First-principles data

We ran r²SCAN+rVV10 on the etch step (*N)2SiF2 + HF(g) + H2O(g) → (*N)SiF3 + *NH + H2O(g) (HF breaking the Si-N back bond, with H2O as the proton's relay; once the site has reacted with 1 HF; the site also has a dative bond to *NH2) on (0001)-oriented β-Si3N4 covered by OH and NH species at respective areal densities of 6.0 and 6.0 per nm² (1.50 nm² surface cell) (remark: not checked against measurements; the surface is metastable, as it has a lower form) and found that its co-adsorption energy of both molecules before reaction (negative if bound) is -1.52 eV, its reaction energy (from the separated reactants to the separated products) is -0.90 eV and its reaction energy (from the separated reactants to the adsorbed products, before desorption) is -1.41 eV.
When the etch step (*O)SiF3 + HF(g) + NH3(g) → *OH + NH3(g) + SiF4(g) (HF breaking the last Si-O back bond, with NH3 as the proton's relay; once the site has reacted with 1 HF) on α-quartz SiO2(0001) at a coverage of 9.7 F nm⁻² (1.44 nm² surface cell) is calculated with HSE06-D3(BJ)//r²SCAN+rVV10 with a ωB97M-V cluster correction (remark: not checked against measurements), the co-adsorption energy of both molecules before reaction (negative if bound) is -0.77 eV, the reaction energy (from the separated reactants to the separated products) is -0.08 eV, the reaction energy (from the separated reactants to the adsorbed products, before desorption) is -1.14 eV and the desorption energy of both gaseous products is 1.07 eV.